First-principles data

1. CaLaPdAu in Amm2: r2SCAN meta-GGA calculated electronic band gap 0.00 eV
2. Rb<sub>2</sub>Zn<sub>2</sub>OSe<sub>2</sub> in C2/m, +1% uniaxial strain parallel to [100]: PET-OMat-S+D3(BJ) (machine-learned potential) volume 23.9 Å^3/atom
3. Fe<sub>3</sub>Ge in Pm-3m, under biaxial strain of -0.8% in the (001) plane: SevenNet-l3i5 (machine-learned potential) (remark: without LO-TO splitting) top zone-centre optical mode 199 cm⁻¹
4. Cs2PtP2 in Cmcm: PET-OMAD-S (machine-learned potential) (remark: without LO-TO splitting) top zone-centre optical mode 497 cm⁻¹
5. ScAlTa<sub>2</sub>O<sub>8</sub> in Imm2: HSE06 hybrid DFT heat of formation -3.14 eV/atom
6. K<sub>2</sub>SrTa<sub>2</sub>O<sub>7</sub> in I4/mmm, at a pressure of 12 GPa: HSE06 hybrid DFT calculated smallest direct gap 3.950 eV
7. CsKWO<sub>2</sub>F<sub>4</sub> in Cm, under biaxial strain of +1.5% in the (001) plane: PET-OMat-S (machine-learned potential) (remark: doubtful: it relaxed to a cell whose proportions differ from the given one's by over 8%) volume 20.8 Å^3/atom
8. In<sub>2</sub>AlGaSe<sub>4</sub> in P1, under biaxial strain of +0.8% in the (001) plane: GGA-PBEsol lattice parameter a 6.215 Å, b-axis length 6.330 Å, unit cell dimension c 6.819 Å, ρ<sub>calc</sub> 5.123 g/cc, ⟨d<sub>NN</sub>⟩ 2.569 Å, d<sub>min</sub>(Ga–first shell) 2.425 Å
9. TiCuZnGa in Pmmm: GGA-PBEsol wavenumber of the lowest-lying optical phonon at the Brillouin zone centre (negative if imaginary) 131.1 cm⁻¹, λ<sub>e</sub>-ph 0.331, 300 K electron mean free path 5.765 nm
10. rhombohedral elemental antimony in R-3m, shear strain of +3.38% between the [1-100] and [0001] directions: DFT-LDA wavenumber of the lowest-lying optical phonon at the Brillouin zone centre (negative if imaginary) 93.55 cm⁻¹
11. La<sub>2</sub>CoRh<sub>2</sub>Ni in C2/m: DFT-LDA density of electronic states g(E) within roughly 0.2 eV on either side of the Fermi level 0.808 states/eV per atom
12. WHfS<sub>2</sub>Se<sub>2</sub> in R3m: rVV10 elastic tensor component C<sub>44</sub> 9.84 GPa, Poisson's ratio from the Hill-averaged bulk and shear moduli 0.281
13. ZrSc<sub>5</sub>Ru<sub>2</sub>Pt<sub>4</sub> in I4/mmm: r2SCAN meta-GGA volume 17.4 Å^3/atom
14. NaLaSe<sub>2</sub> in R-3m: GGA-PBEsol (remark: without LO-TO splitting) top zone-centre optical mode 177 cm⁻¹
15. Hf<sub>2</sub>MoPt in P4/mmm: HSE06 hybrid DFT wavenumber of the lowest-lying optical phonon at the Brillouin zone centre (negative if imaginary) 72.84 cm⁻¹
16. fluorite-type PtIn<sub>2</sub>: r²SCAN+SOC density of electronic states g(E) within roughly 0.2 eV on either side of the Fermi level 0.369 states/eV per atom, average band velocity magnitude at E<sub>F</sub> 11.35 10⁵ m/s
17. GaAl<sub>4</sub>P<sub>2</sub>As<sub>3</sub> in R3m: OFR2 average electron effective mass 0.35 m₀
18. aluminium monotelluride in Fm-3m: HSE06 hybrid DFT volume 24.5 Å^3/atom
19. ScInAlN<sub>3</sub> in P3m1: DFT-LDA calculated electronic band gap 1.59 eV
20. AgSn in P4/nmm: MACE-MPA-0 (machine-learned potential) volume 23.1 Å^3/atom
21. Sr<sub>2</sub>AlVO<sub>6</sub> in Fm-3m: GGA-PBEsol volume 10.8 Å^3/atom
22. Sr2ZnO2Br2 in C2/m, +0.5% biaxial strain in the (100) plane: B3LYP+SOC calculated electronic band gap 5.44 eV
23. CsKAuSb in Ama2: MACE-MPA-0 (machine-learned potential) volume 39.5 Å^3/atom
24. Sr<sub>2</sub>LuWO<sub>6</sub> in C2/m, shear strain of +2.25% between the [100] and [010] directions: PET-OMAD-S (machine-learned potential) wavenumber of the lowest-lying optical phonon at the Brillouin zone centre (negative if imaginary) 46.30 cm⁻¹